Computed values

HSE03 predicts that VNi (P4/nmm) has a mean atomic volume of 11.7 Å³/atom. DFT-PBEsol gives Ca$_5$Mg (P4/mmm) a mean atomic volume of 37.4 Å³/atom.